Formula	Case	Functional	Remark	Screening part of the defect-induced Si 2p core-level shift (same atom, with vs. without the defect) [eV]
compressively strained SiO₂/Si(001) (1.5% biaxial)	Si atom (bonded to 3 Si at 2.34 to 2.40 Å; 3.5 Å from the defect's centre; 7.6 Å into the Si from the interface) at a Si vacancy (charge -1; spin moment 1 μB; 7.7 Å into the Si from the interface) in a stack	PBEsol ΔSCF on HSE06 geometries	atoms' shifts narrowly missed their lab check; one small model of the interface; the frozen core made Si's shifts 12% too large in test molecules	-0.20
4H-SiC with a nitrided SiO₂ dielectric on its polar faces	Si atom (bonded to 4 O at 1.61 to 1.75 Å; 2.5 Å from the defect's centre; 4.6 Å into the amorphous SiO2 from the interface at the Si face (0001) of 4H-SiC) at an O vacancy (charge +1; spin moment 1 μB; 5.4 Å into the amorphous SiO2 from the interface at the C face (000-1) of 4H-SiC) in a stack	PBEsol ΔSCF on HSE06 geometries	atoms' shifts narrowly missed their lab check; one small model of the interface; the carrier is trapped on other atoms nearby; the frozen core made Si's shifts 12% too large in test molecules	-0.17